We ran r2SCAN meta-GGA on neutral platinum on the nickel site (Pt_{Ni}) in rhombohedral Ni3Pt4 (R3) (28-atom cell) and found that its near-Fermi-level density of states (DOS, window half-width ≈ 0.4 eV) is 1.028 states/eV per atom, its spin polarization around the Fermi energy is -49.81 %, its M_tot per cell is 16.11 Bohr magnetons and its maximum spin magnetic moment on a single atom is 1.017 Bohr magnetons.
When monoclinic CSi3Sn (Cm) is calculated with r2SCAN meta-GGA, the unit cell dimension a is 13.08 Å, the length of lattice vector b is 3.229 Å, the cell length c is 9.804 Å, the D_calc is 4.046 g/cm3, the mean distance to the closest neighbouring atom is 2.114 Å and the interaxial angle β in the conventional cell is 121.5 °.
When orthorhombic B4CoCr6Fe (Amm2) is calculated with r2SCAN meta-GGA (remark: doubtful: it includes the strain energy of another functional's geometry), the energy relative to the composition-weighted average of Cr3FeB2 and Cr3CoB2 in their Fmm2 forms is 33.42 meV/atom.
When Sr3Ca3V4O14 (Cmmm) is calculated with PET-OMAD-S (machine-learned potential) (remark: doubtful: the cell and its end members may not have kept one structure), the energy relative to the composition-weighted average of Sr3V2O7 and Ca3V2O7 in their I4/mmm forms is 8.128 meV/atom.
We ran DFT (PBEsol) on a neutral molybdenum vacancy (V_{Mo}) (site 4 of 7) in orthorhombic Mo13Ti3 (Amm2) (32-atom cell) and found that its near-Fermi-level density of states (DOS, window half-width ≈ 0.4 eV) is 0.757 states/eV per atom.
We ran r2SCAN meta-GGA on the (001) surface plane of orthorhombic CuGe4Zr2 (Cmcm) (5.6 Å film) and found that its E_surf is 1.6 J/m^2.
We ran BEEF-vdW on a neutral Ni-on-P antisite in Ba2NiP (R3m) (28-atom cell) and found that its near-Fermi-level density of states (DOS, window half-width ≈ 0.4 eV) is 0.683 states/eV per atom.
When Ca3IrSn3 (C2/m) is calculated with vdW-DF2, the near-Fermi-level density of states (DOS, window half-width ≈ 0.4 eV) is 0.456 states/eV per atom.
We ran TPSS on the (110) surface of Mg2STe (I-42d) (6.4 Å film) and found that its ionization potential is 5.7 eV.
When a neutral gallium vacancy (V_{Ga}) (9-fold site) in hexagonal Ga4Pd6Y (P-6m2) (33-atom cell) is calculated with r2SCAN meta-GGA, the average nearest-neighbor outward relaxation at the defect site is -0.086 Å and the maximum atomic displacement in the host lattice is 0.139 Å.
When the (10-10) surface plane of hexagonal Al6CoGe2 (P-62m) (11.5 Å film) is calculated with HISS, the near-Fermi-level density of states (DOS, window half-width ≈ 0.2 eV) is 0.237 states/eV per atom.
When the (001) surface of BaZnSe2 (Pnma) (15.2 Å film) is calculated with HSE06 hybrid DFT, the calculated E_g is 2.6 eV.